Calculated properties

PBEsol on HSE06 geometries run on AlN, V_Al–Mg_Al complex, charge -1, spin 3/2, about Cs symmetry, nucleus: Al with 4 N at 1.83 to 1.90 Å, 1.83 Å from the atom with the most spin, mean of 2 alike finished: ²⁷Al nuclear quadrupole coupling constant (NQCC) = -4.57 MHz, integrated spin magnetization in the atom's Voronoi volume = 0.006 electrons